First-principles data

## Zr5Te6(10-10) (P-3m1) grown on Mo2C(101) (Pbcn)
r2SCAN+rVV10 results
work of separation: 2.71 J/m²
shortest nearest-neighbor distance across the interface: 2.20 Å
junction contact potential: -0.12 eV

## Hf5Si3 on top of Si(100), with interfacial B
r2SCAN with HSE06 band edges results
remark: this method failed its lab check
ΦBn: 0.26 eV
ΦBp: 0.85 eV

## Ti5Si3(0001) (P6_3/mcm) grown on HfS2(0001) (P-3m1)
r2SCAN+rVV10 results
shortest nearest-neighbor distance across the interface: 2.39 Å
interface dipole: -2.40 eV

## F-43m AlAs(110) on Fd-3m Ge(110)
HSE results
Ev(AlAs) - Ev(Ge): -1.19 eV
experimental value: the interface of Ge with AlAs: valence band offset = 0.95 eV (in size, photoemission)

## CdS(100) (F-43m)/CuI(100) (F-43m), lattice match 2
HSE results
remark: not checked against measurements
Ev(CdS) - Ev(CuI): -1.83 eV
Ec(CdS) - Ec(CuI): -2.27 eV

## YInO3(10-10) (P6_3cm) grown on PbSe(100) (Fm-3m)
r2SCAN+rVV10 results
work of separation: 1.23 J/m²
shortest nearest-neighbor distance across the interface: 2.34 Å
interface dipole: -0.81 eV

## Si(100) (Fd-3m) grown on BaI2(100) (Pnma)
r2SCAN+rVV10 results
work of separation: 0.77 J/m²
shortest nearest-neighbor distance across the interface: 2.67 Å
interface dipole: 0.62 eV

## film of Pd3Al on Al2O3
r²SCAN results
remark: a learned potential made the glass; this method failed a lab check: effective work function on HfO₂
eWF: 4.709 eV

## Fm-3m Au(111) on P63mc MgTe(10-10)
r2SCAN+rVV10 with HSE06 band edges results
remark: this method failed a lab check: a barrier's change between two metals on one substrate
ΦBn: 1.72 eV
ΦBp: 1.39 eV

## CuAl on top of 4H-SiC(0001)
r2SCAN with HSE06 band edges results
remark: this method failed its lab check
ΦBn: 1.38 eV
ΦBp: 1.76 eV

## Pm-3m YbPd(110) on Pnma YScO3(001)
r2SCAN+rVV10 with HSE06 band edges results
remark: this method failed a lab check: a barrier's change between two metals on one substrate
ΦBn: 2.56 eV
ΦBp: 3.75 eV

## DyH2(111) (Fm-3m) grown on Sb2Te(0001) (P-3m1)
r2SCAN+rVV10 results
work of separation: 0.96 J/m²
shortest nearest-neighbor distance across the interface: 3.06 Å
junction contact potential: -1.51 eV